Calculated properties

bixbyite In2O3 in Ia-3, Mg on In's site next to Si on In's site, charge +1, spin 1/2, on the In site with 6 O at a mean 2.18 Å and the In site with 6 O at a mean 2.19 Å, about C1 symmetry, nucleus: In with 6 O at 2.12 to 2.29 Å, 2.24 Å from the atom with the most spin by HSE06 hybrid DFT (remark: a lower, rearranged state exists; the isotropic part lacks core polarization) => indium-115 isotropic HFC constant -64.4 MHz, axial component of the ¹¹⁵In hyperfine tensor, (A∥ − a_iso)/2 -2.58 MHz
zinc-blende InP in F-43m, Cd on In's site next to Cd on In's site, charge -1, spin 1/2, about C2v symmetry, nucleus: In with 4 P at 2.52 to 2.57 Å, 2.52 Å from the atom with the most spin, mean of 2 alike by r²SCAN on HSE06 geometries (remark: probably depends on the cell's size; the isotropic part lacks core polarization; in a test radical the isotropic part was over 25% off the all-electron value) => indium-115 isotropic HFC constant -59.9 MHz, axial component of the ¹¹⁵In hyperfine tensor, (A∥ − a_iso)/2 -1.81 MHz